First-principles data

[rVV10] SnZrS4 (P3m1): theoretical lowest direct band-gap energy E_dir = 1.466 eV
[SevenNet-0 (machine-learned potential)] Cd4Se3Te (P3m1): average volume per atom = 31.5 A^3/atom
[DFT (PBE)] Co2ZrPt2 (I4/mmm): density of states at the Fermi level = 0.778 states/eV per atom, spin polarisation of the electronic states near the Fermi level = -42.40 %, maximum spin magnetic moment on a single atom = 1.651 μB
[PET-MAD-S 1.6 (machine-learned potential)] SnTi2O6 (C2): average volume per atom = 18.5 A^3/atom
[DFT (PBEsol)] β-cristobalite silicon dioxide (Fd-3m), (111) in-plane biaxial strain of +1%: lowest q = 0 optical phonon frequency ν_opt (minus sign if imaginary) = -60.71 cm-1
[MACE-MPA-0 (machine-learned potential)] InAg3O2 (R-3m) (remark: without LO-TO splitting): highest optical phonon frequency at Γ = 424 cm-1
[DFT (PBE)] YAlO3 (yttrium orthoaluminate) (C2/m): ΔH_f = -3.14 eV/atom; vs measured: YAlO3 (perovskite, Pnma): formation enthalpy = -1813.4 kJ/mol (298 K)
[DFT (PBEsol)] CuRuRhNi (F-43m): density = 10.88 g/cc, average nearest-neighbor distance ⟨d_NN⟩ = 2.529 Å, unit-cell parameter a = 5.840 Å, Rh-site bond length averaged over the 8 nearest neighbours = 2.529 Å
[PET-OMAD-S (machine-learned potential)] PbSi5Ge5C (Cm): lowest q = 0 optical phonon frequency ν_opt (minus sign if imaginary) = 57.42 cm-1
[MACE-MPA-0 (machine-learned potential)] Ti3TaSi4 (Pmmm), -3.6% strain along the [001] axis, no transverse cell relaxation: strain energy = 16.82 meV/atom, σ (uniaxial, tension positive) = -10.51 GPa
[PET-MAD-S 1.6 (machine-learned potential)] Al4N3P (Pm): bulk elastic modulus = 159 GPa
[HSE06@PBE] SiSn (P3m1): theoretical band-gap energy = 0.62 eV
[DFT (PBEsol)] Sc2SiO5 (scandium oxyorthosilicate) (Cmc2_1): electron band mass = 1.19 m_0
[PBE+U] Sr3Mn2SbO8 (Pmm2): average volume per atom = 13.6 A^3/atom
[SevenNet-l3i5 (machine-learned potential)] Fe2PtNi (P4/mmm): average volume per atom = 12.6 A^3/atom
[DFT (PBEsol)] ZrNbCN (P4mm), P4mm ordered phase, 17% dissimilar pairs (remark: doubtful: it includes the strain energy of another functional's geometry): ΔH_f = -1.18 eV/atom